monoclinic fergusonite NbLuO₄, W substituting for Nb by r²SCAN with HSE06 band edges → unpaired electron count at charge +1 0.00, unpaired electron count at charge 0 1, unpaired electron count at charge -1 2